HSE gives Ga3HfCl7 (Cm) a calculated VBM–CBM gap of 3.51 eV.